DFT results

According to r2SCAN+SOC, N incorporated on the C sublattice (next to 4 Ge) in monoclinic C3Ge6Si5 (space group Cm) (substituted fraction x = 1/6) (remark: doubtful: it includes the strain energy of another functional's geometry) has a substitution energy of -0.11 eV.
According to HSE06 hybrid DFT, Cd substituting for In (next to 4 Ag, 2 Au and 3 In) in Au3Ag4In5 (space group Cm) (1 in 15) has a density of states within about 0.4 eV of the Fermi level of 0.232 states/eV per atom.
According to r2SCAN meta-GGA, a neutral missing Cr atom in trigonal BaCrF6In (space group P3m1) (supercell of 54 atoms) has a net spin moment of the cell of 18 μB and a largest spin moment on one atom of 2.589 μB.
According to rVV10, orthorhombic Ag2Ge4La3Rh2 (space group Immm) has a density of states within about 0.4 eV of the Fermi level of 0.656 states/eV per atom.
According to B1WC, Ga incorporated on the Al sublattice in tetragonal AlI4Na (space group I-4) (substituted fraction x = 1/8) has a computed widest gap near the Fermi level of 4.271 eV and a computed gap between filled and empty levels of 4.271 eV.
At the DFT-LDA level, rhombohedral NiRuSi2Ta2 (space group R3m) shows a computed widest gap near the Fermi level of 0.651 eV and a computed gap between filled and empty levels of 0.651 eV.
According to vdW-DF-C09, the (11-20) surface of KOsF6 (space group R-3) (7.5 Å film) has an ionization potential of 7.11 eV.
According to DFT (PBEsol), a neutral missing Ga atom in tetragonal GaLa3O (space group P4/mmm) (supercell of 25 atoms) has a density of states within about 0.4 eV of the Fermi level of 0.870 states/eV per atom.